According to r²SCAN, Na4Li3Mo3O12Cl (P-43n, No. 218) has a density ρ of 2.58 g cm⁻³, a ΔE vs. competing phases of 28 meV/atom and a cohesive energy of 4.90 eV/atom.